Simulation summary

We ran r2SCAN+rVV10 on a surface O atom (bonded to 2 Hf, and to S of the adsorbate; 0.9 Å below the adsorbate-free surface's top heavy atom) beside adsorbed atomic S on hydroxylated monoclinic HfO2 (-111) facet with 2.3 terminal OH and 2.3 μ-OH groups per nm² (coverage 0.76 per nm²) (remark: a bond of the surface opens) and found that its bond length O-Hf is 2.14 Å and its bond length O-S (to the adsorbate) is 1.73 Å.